MoSe₂ (bottom)/MoSSe (top) bilayer with stacking sequence AbA BcB and S-Mo-Se planes in ascending order, anion positions in capital letters, lowest plane first, strained to remove the lattice mismatch by HSE06 on r²SCAN+rVV10 geometries (remark: not checked against measurements) → calculated electronic band gap 1.19 eV
a 3-layer stack of InSe in AbbA BccB CbbC stacking, sites lettered from the bottom, anions in capitals by rev-vdW-DF2 (remark: not checked against measurements) → electrostatic potential offset of layer 2 relative to layer 1 (averaged over each layer's atoms, layers labelled from the bottom) 6.8 mV, electrostatic potential offset of layer 3 relative to layer 2 (averaged over each layer's atoms, layers labelled from the bottom) -17.4 mV
clean Si0.75Ge0.25(001)-2×1, band of the scissor of SiH2 bonded to two Si (mixed with the scissor of SiH2 bonded to Si; one mode per cell) at the reacting site after the step Si2H6(g) → Si2H5* + H* (at the two atoms of one dimer (bare Si and bare Si)), 2.4 nm² cell by DFT-PBEsol (remark: not checked against measurements; the product may have lower forms; rough, from few k-points) → sum of the two in-plane components of the infrared intensity per cell 94 km/mol
InGaZnO4 (P2/m), N on O's site next to a vacancy of In, Ga and Zn ordered in rows, charge +4, C1 symmetry, local vibrational mode: the 3rd highest of 5, mainly a stretch of O-N by DFT-r2SCAN (remark: its lab check passed, but had no case like this; the structure may be metastable in r2SCAN) → harmonic wavenumber 1027 cm-1, harmonic vibrational frequency with the defect's ¹⁴N replaced by ¹⁵N 1021 cm-1
hexagonal La₂O₃, vacancy on the O sublattice, on O bonded to 6 La at 2.73 Å on average, magnetization 0 μB per cell at charge 0 and 1 μB per cell at charge -1 by DFT-r2SCAN (remark: one charge is never the lowest (negative U); one charge would lose its carrier to a band) → mass-weighted lattice relaxation ΔQ between the 0 and -1 charge states 2.33 amu^½ Å, maximum ionic displacement between the 0 and -1 charge states 0.09 Å
Si(CH3)3(N(C(CH3)(NCH3))(CH3)) adsorbed on Ir(111) by detailed balance with unit sticking on rev-vdW-DF2 (remark: this method missed its lab check on binding energies) → log10(k_d/s⁻¹) for desorption at 200 °C 1.7, log10(k_d/s⁻¹) for desorption at 300 °C 5.3, log10(k_d/s⁻¹) for desorption at 400 °C 7.8
C (Fd-3m), interstitial Al, charge +2, 1 unpaired electron by DFT-r2SCAN → shortest Al–C interatomic distance 1.70 Å, bond-stretching force constant k between Al and its nearest C neighbor 31.9 eV/Å², separation of aluminum from its 2nd nearest neighbouring carbon atom 1.74 Å, bond-stretching force constant between aluminum and its 2nd closest carbon atom 30.3 eV/Å², interatomic distance r(Al–C) to the 3rd closest C atom 1.79 Å, Al–C bond-stretching force constant k (3rd closest C atom) 21.0 eV/Å²
Cu (111), bare, HfCl4 adsorbed on a full inhibitor layer of diethyl sulfide (bound by Et2S → C4H9S* + ½ H2; 2.7 per nm²), less one molecule per cell,, 1.48 nm² supercell by transition-state theory on rev-vdW-DF2//r²SCAN+rVV10 (remark: not checked against measurements; with estimated vibrations) → Arrhenius activation energy for molecular desorption (250 °C) 1.04 eV, log10 of the molecular desorption rate constant in s⁻¹ at 150 °C 4.5, log10 of the molecular desorption rate constant in s⁻¹ at 250 °C 6.9, log10 of the molecular desorption rate constant in s⁻¹ at 350 °C 8.5
hexagonal TaN (P-62m), crystal structure from r2SCAN by DFT-HSE06 → average carrier speed at the Fermi level 8.84 ×10⁵ m/s
non-crystalline In-Ga oxide of metal composition In:Ga = 1:2, Ga atom (bonded to 5 O; 3.81 Å from the defect) at an O vacancy (charge +2; the missing O was bonded to 4 Ga; nearest metals Ga at 2.1 Å, Ga at 2.1 Å, Ga at 2.1 Å, Ga at 2.2 Å and Ga at 3.3 Å) by DFT-r2SCAN (remark: such values missed their lab check; a learned potential made the glass) → ⁷¹Ga quadrupole coupling constant (C_Q) 11.0 MHz, η (EFG) 0.59
Ru(0001), with a quarter layer of O in hcp hollows (2×2), N atom (bonded to H and 2 Si) of intact adsorbed SiMe3(NHSiMe3), coverage 0.99 per nm² by RPBE ΔSCF on r²SCAN+rVV10 geometries (remark: its lab check passed, but had no case like this) → N 1s binding energy (referenced to the Fermi level, calibrated to one measured line) 397.54 eV
wurtzite CdSe (P6₃mc), Li substituting for Cd by DD-RSH-CAM (remark: spin-orbit coupling matters here, and is left out; this method missed its lab check) → (+/−) transition level above the valence band 0.38 eV, (+/−) transition level below the conduction band 1.72 eV
gas-phase reaction Al(iPr-amd)(C2H5)2 → Al(CH3CH(CH3)NC(CH3)NCHCH3)(C2H5)2 + CH3, iPr-amd: N,N'-diisopropylacetamidinate by rev-vdW-DF2//PBE0-D3(BJ) (remark: not checked against measurements) → Δ_rH(298 K) 300.3 kJ/mol
cluster of 2 Sb atoms on a MoS₂ monolayer, no chemical reaction with the support by DFT-PBEsol (remark: the same calculation in r2SCAN+rVV10 missed its lab check) → energy of the heaped or upright form less the flat-lying form 0.04 eV
Ta/h-BN free-standing monolayer with a pentagon-heptagon grain boundary, tilt angle 21.8°, homoelemental B-B bonds (one Ta atom) by HSE06+rVV10 on r²SCAN+rVV10 geometries (remark: not checked against measurements) → ΔE‡ for downward passage through the sheet, relative to the landing site on the upper face 1.97 eV, E_b(bottom→top) through the sheet, referenced to the landing site 1.97 eV
gas-phase dissociative ionization e⁻ + Hf(NMe2)3(NEtMe) → Hf(NMe2)2(NEtMe) + NMe2⁺ + 2 e⁻ by PBE0-D3(BJ)//ωB97X-D3(BJ) (remark: not checked against measurements; a ground state's spin is unsure; the ion is taken intact, though it has a lower isomer) → reaction threshold energy from thermochemistry at 0 K 12.66 eV
perovskite-type GdScO₃, pseudomorphic (001) layer, equibiaxial strain +2%, crystal symmetry P21/m by r²SCAN+rVV10 (remark: not checked against measurements) → mean distance between gadolinium and its coordinating neighbours 2.363 Å, length of the shortest bond to any gadolinium atom 2.254 Å, Gd-site ECoN 5.9, maximum Gd displacement from the ideal position 0.37 Å, mean distance between scandium and its coordinating neighbours 2.110 Å, length of the shortest bond to any scandium atom 2.059 Å
electron-induced dipolar dissociation of gaseous WCl₅ into Cl⁻ and WCl₄⁺ by B2GP-PLYP-D3(BJ)//ωB97X-D3(BJ) (remark: not checked against measurements) → reaction threshold energy from thermochemistry at 0 K 7.35 eV
P21/c ZrO₂ co-doped with 12.5% V on the cation sublattice and 6.25% N on the anion sublattice, fully relaxed, single Zr₂₈V₄O₆₀N₄ SQS by DFT (LDA) → mean static relative permittivity at constant strain 26.2, smallest eigenvalue of the static ε_r tensor at zero strain change 17.3, ε_2^S (static, ε_1^S ≤ ε_2^S ≤ ε_3^S, principal values) 22.8, highest principal static relative permittivity at constant strain 38.5
the gas-phase reaction PH2(vinyl) → PH2 + vinyl by CCSD(T)//PBE0-D3(BJ) (remark: not checked against measurements) → BDE_298 334.5 kJ/mol
the reaction CHCHO* → C2H2* + O* on Rh(211) by harmonic transition-state theory on r²SCAN+rVV10//rev-vdW-DF2 (remark: the same calculation in rev-vdW-DF2 missed its lab check on barriers; the slab's lower magnetic state isn't used) → lg(k_fwd/s⁻¹) at 200 °C 6.7, lg(k_fwd/s⁻¹) at 300 °C 7.7, lg(k_fwd/s⁻¹) at 400 °C 8.4, lg(k_rev/s⁻¹) at 300 °C, site-normalised, unit coverages 1.9
3C-SiC, Pd substituting for C by DD-RSH-CAM → q_max (stable charge states) 2 e, minimum stable charge q_min 0.00 e
adsorbed AlFI₂ on Al/Co-terminated CoAl(110) by rev-vdW-DF2 (remark: an adsorbate has partly split; some starts fell apart, so it may be short-lived) → shortest Al-Co distance (adsorbate Al, surface Co) 2.34 Å, minimum Al-Al bond length between adsorbate and surface 2.80 Å, shortest I-Co distance (adsorbate I, surface Co) 2.56 Å, shortest I-Al distance (adsorbate I, surface Al) 3.07 Å, Al-F bond length of the adsorbed species 1.66 Å, maximum Al–I bond distance in the adsorbate 3.13 Å
amorphous 1:1:2 indium-gallium-zinc oxide, 36 Zn atoms, defect-free, melt-quenched sample 4 by HSE06 on r²SCAN geometries (remark: such values missed their lab check; a learned potential made the glass) → average absolute nuclear quadrupole coupling constant C_Q of ⁶⁷Zn across all sites 23.2 MHz, mean absolute ⁶⁷Zn quadrupolar coupling constant C_Q over the 25 sites coordinated by 4 O atoms 23.0 MHz, mean absolute ⁶⁷Zn quadrupolar coupling constant C_Q over the 9 sites coordinated by 5 O atoms 18.0 MHz